We ran DFT (PBEsol) on Ag<sub>2</sub>SnSb in Fm-3m, #225 and found that its formation energy is 0.11 eV/atom.
When BaNi<sub>4</sub>O<sub>8</sub> in R-3m, #166 is calculated with DFT (r2SCAN), the formation energy is -1.37 eV/atom.
When stannite Ag<sub>2</sub>CdSnS<sub>4</sub> is calculated with DFT-LDA, the formation energy is -0.41 eV/atom. Experimentally, Ag2CdSnS4 (phase not stated) has a formation enthalpy of -383.3 kJ/mol (298 K).
When Zr<sub>3</sub>BN in R32, #155 is calculated with hybrid DFT (HSE06) (remark: doubtful: it includes the strain energy of another functional's geometry), the formation energy is -1.00 eV/atom.
We ran PET-OMat-S+D3(BJ) (machine-learned potential) on CsK2Ag3Sb2 in R-3m and found that its formation energy is -0.31 eV/atom.
We ran DFT-LDA on Ni<sub>2</sub>AuIn in P4/mmm, #123 and found that its formation energy is -0.15 eV/atom.
When BaSrTiSeS<sub>3</sub> in P2<sub>1</sub>, #4 is calculated with DFT (PBEsol), the formation energy is -1.80 eV/atom.
We ran DFT (PBEsol) on V<sub>4</sub>AuC<sub>2</sub>P in P-6m2, #187 and found that its formation energy is -0.63 eV/atom.
We ran hybrid DFT (HSE06) on Pd7Tl in I4/mmm and found that its formation energy is -0.20 eV/atom.
When Na2TlGaSe6 in Cm is calculated with PET-OMat-S (machine-learned potential), the formation energy is -0.42 eV/atom.
We ran optB88-vdW on Ba<sub>2</sub>Al<sub>7</sub>Ge in P-4m2, #115 and found that its formation energy is -0.37 eV/atom.
We ran DFT (r2SCAN) on yttrium dialuminide (YAl<sub>2</sub>) in P6/mmm, #191 and found that its formation energy is -0.56 eV/atom. In experiments on YAl2 (Fd-3m), the formation enthalpy is -151 kJ/mol (298 K).
We ran hybrid DFT (HSE06) on SrIrCuZn in R3m, #160 and found that its formation energy is -0.21 eV/atom.
We ran DFT (PBEsol) on BiGaO3 in Cm and found that its formation energy is -1.59 eV/atom.
We ran DFT (r2SCAN) on YNi<sub>4</sub>Al in Cmmm, #65 and found that its formation energy is -0.50 eV/atom.
When Pb3MgS4 in R-3m is calculated with hybrid DFT (HSE06), the formation energy is -0.77 eV/atom.
We ran DFT (r2SCAN) on SrMg<sub>2</sub>As<sub>2</sub> in I4/mmm, #139 and found that its formation energy is -1.03 eV/atom.
When BaSrZnSeO6 in F-43m is calculated with DFT (r2SCAN), the formation energy is -1.95 eV/atom.
When HfZr<sub>2</sub> in P-6m2, #187 is calculated with RPA@r2SCAN, the formation energy is 0.03 eV/atom.
We ran MACE-MPA-0 (machine-learned potential) on LaTi<sub>2</sub>Mn<sub>3</sub> in P4/mmm, #123 and found that its formation energy is 0.03 eV/atom.
When In<sub>7</sub>P<sub>2</sub>As<sub>2</sub>Sb<sub>3</sub> in R3m, #160 is calculated with BEEF-vdW (remark: doubtful: it includes the strain energy of another functional's geometry), the formation energy is -0.11 eV/atom.
We ran AM05 on LiScAuAl in F-43m and found that its formation energy is -0.66 eV/atom.
When TaV<sub>3</sub>Ga<sub>4</sub> in Cm, #8 is calculated with r2SCAN+rVV10+SOC (remark: doubtful: it includes the strain energy of another functional's geometry), the formation energy is -0.22 eV/atom.
We ran hybrid DFT (HSE06) on B<sub>6</sub>AlP<sub>5</sub>As<sub>2</sub> in R3m, #160 (remark: doubtful: it includes the strain energy of another functional's geometry) and found that its formation energy is -0.26 eV/atom.